At the r2SCAN+rVV10 level, pristine rutile TiO2(110) after substitution of 2 F for each of 3.5 O/nm² (1.15 nm² surface cell) (remark: from a provisional projection; sensitive to the slab's thickness) shows an initial-state average ICOHP of the back bonds to O left unbroken, for surface Ti that gains 1 added F neighbors of -4.24 eV and a mean ICOHP of the intact Ti–O back bonds after modification, for surface Ti bonded to 1 added F of -3.97 eV.